Calculated properties

According to r²SCAN, Al- and Ta-codoped o-ZrO2 (Pca2₁), Al at 6.25% and Ta at 6.25% of the cation sublattice (unstressed, a single quasi-random Zr28Al2Ta2O64 supercell, uniform P reversal in which polar and spacer layers trade places) (remark: the same calculation in r2SCAN+rVV10 missed its lab check; another path to the same state is lower; real films switch at far lower fields) has a forward-switching intrinsic E_c, from the steepest gradient of the energy–polarization path of 7.1 MV/cm and an E_c (intrinsic, max. path slope, backward) of 6.5 MV/cm. According to HSE06 (partly with r2SCAN force constants) + T-matrix and Boltzmann transport, As_Al in wurtzite AlN (orientationally averaged, 1×10²⁰ cm⁻³ defects in the -2 charge state, As displaced from the lattice site on relaxation, without phonon–carrier scattering) (remark: the same calculation in r2SCAN missed its lab check on dopants that give free carriers; the defect's scattering is probably a little low; from a small supercell, whose images affect the defect strongly) has a κ_lat at 300 K with the defect modeled as a pure force-constant perturbation of 110 W/m-K. According to ωB97M-V//ωB97X-D3(BJ), the gas-phase dissociation SiHFBrI⁺ → SiHBrI⁺ + F (remark: not checked against measurements) has a dissociation energy at 0 K of 4.00 eV. According to HSE06 (partly with r2SCAN force constants) + T-matrix and Boltzmann transport, Ge on P's site in zinc-blende BP (space group F-43m) (charge -1, no free-carrier scattering, 1e20 defects/cm³) (remark: the same calculation in r2SCAN missed its lab check on dopants that give free carriers) has a κ_ph at T = 200 K of 352 W/m-K, a κ_ph at T = 400 K of 159 W/m-K and a κ_ph at T = 600 K of 111 W/m-K. According to r²SCAN, an O atom (bonded to 2 In and 1 Zn; 3.98 Å from the defect) at an O vacancy holding one H (charge +1; as H on metal; the missing O was bonded to 2 Ga and 1 Zn; nearest metals Ga at 1.7 Å, Ga at 1.8 Å, Zn at 3.4 Å, Ga at 3.9 Å and In at 3.9 Å) in low-density amorphous InGaZnO4 (5.24 g/cm³) (remark: such values missed their lab check; a learned potential made the glass) has a nuclear quadrupole coupling constant C_Q of ¹⁷O of 5.36 MHz and a quadrupolar asymmetry parameter η_Q of 0.86. At the PBE0-D3(BJ)//ωB97X-D3(BJ) level, the gas-phase dissociation PhNMe2 → Ph + NMe2 (parent molecule: N,N-dimethylaniline) (remark: not checked against measurements) shows a ΔE_diss(0 K) of 3.91 eV. According to transition-state theory on rev-vdW-DF2//r2SCAN+rVV10, the reaction O-Si(nPr)(OMe)2* + H2O → O-Si(nPr)(OH)(OMe)* + MeOH (co-reactant's ligand exchange; following O-H* + Si(nPr)(OMe)3 → O-Si(nPr)(OMe)2* + MeOH; the grafted Si is bonded to one O of the surface) on a-SiO2 with 4.1 OH/nm² (1.45 nm² surface cell) (remark: r2SCAN+rVV10 missed its lab check on barriers; one patch of a glass that a learned potential made) has a log10 of the reaction rate per free site in s⁻¹ from the gas at 1 Torr and 100 °C of -7.8, a log10 of the reaction rate per free site in s⁻¹ from the gas at 1 Torr and 200 °C of -5.9, a log10 of the reaction rate per free site in s⁻¹ from the gas at 1 Torr and 300 °C of -4.7, a log10 of the reaction rate per free site in s⁻¹ from the gas at 1 Torr and 400 °C of -3.8, a log10 of the rate constant in s⁻¹ from the adsorbed state at 100 °C of -0.5 and a log10 of the rate constant in s⁻¹ from the adsorbed state at 200 °C of 2.0. At the PBEsol + Landauer transport level, the fcc Cu Σ3(111)[1-10] symmetric tilt GB (coherent twin) with S solute (dopant on Cu site, 3.01 dopant atoms/nm²) (remark: the same calculation in r2SCAN missed its lab check on pure metals' clean boundaries; the solute hardly binds there; the solute's site lies off the boundary plane; may not be converged) shows a solute contribution to the specific grain boundary resistance of 0.339 fΩ m², a resistance-area product of 0.365 fΩ m², an average electron reflection coefficient of 28.9 % and a conductance per area from the Landauer formula of 0.7916 ×10¹⁵ S/m². According to transition-state theory on RPBE//r2SCAN+rVV10, the reaction O-H* + O-SiHCl2* → (O)2SiHCl* + HCl (later ligand exchange; following O-H* + SiHCl3 → O-SiHCl2* + HCl; the grafted Si is bonded to one O of the surface) on OH-terminated α-Al2O3(0001) with a bridging-OH coverage of 15.3 per nm² (1.37 nm² surface cell) (remark: r2SCAN+rVV10 missed its lab check on barriers; the products lie above the transition state) has a log₁₀ of the first-order rate constant for barrier crossing at 100 °C, in s⁻¹ of 5.6, a log₁₀ of the first-order rate constant for barrier crossing at 200 °C, in s⁻¹ of 7.0, a log₁₀ of the first-order rate constant for barrier crossing at 300 °C, in s⁻¹ of 7.9 and a log₁₀ of the first-order rate constant for barrier crossing at 400 °C, in s⁻¹ of 8.6. According to r2SCAN-D4/SMD//B3LYP-D4, Si-C bond scission in SiF3-CH3 (low-k SiCOH cluster model) by aqueous F⁻ in the presence of NH4⁺ (3 extra explicit H2O, [preassociated etchant] = 1 M, associative alternative to the lowest-energy path found) (remark: this method missed its lab check) has a ΔG‡ at 25 °C (maximum rise in G from the reactants or any prior minimum) of 118.6 kJ mol⁻¹. According to r2SCAN ΔSCF on r2SCAN+rVV10 geometries, a C atom (in C2H6N; bonded to 3 H and N; one of 2 alike) of the adsorbed product of the step SiMe3(NMe2) → SiMe3* + NMe2* on clean MgO(100) slab (coverage 0.71 × 10¹⁴ cm⁻²) (remark: not checked against measurements; the product may have lower forms) has a C 1s BE shift referenced to C attached to 3 H and one N in TMSDMA vapor of -2.23 eV, an initial-state C 1s CLS (ref.: C bonded to 3 H and N in gas-phase DMATMS) of -1.10 eV and a C 1s XPS shift, final-state part (ref. C bonded to 3 H and 1 N in SiMe3(NMe2) gas) of -1.13 eV. At the harmonic transition-state theory on optB88-vdW//rev-vdW-DF2 level, the reaction Si2H6* + Br* → SiH3SiH2* + HBr* on Si-terminated ZrSi2(021) (axes c < a < b) (remark: the same calculation in rev-vdW-DF2 missed its lab check on barriers; probably too high; only an estimate, as no saddle converged) shows a log10 of the backward rate constant in site⁻¹ s⁻¹ at 300 °C and unit coverages of 11.4.